When B2 MgAu in Pm-3m is calculated with PBE+D4, the mean density of states in a window of roughly ±0.4 eV centred on EF is 0.270 states/eV per atom.

When the ordered Si0.5Ge0.5(11-20) surface in P-3m1, trigonal (5.9 Å thick hydrogen-passivated film) is calculated with DFT-LDA, the conduction band minimum below the vacuum level is 3.39 eV.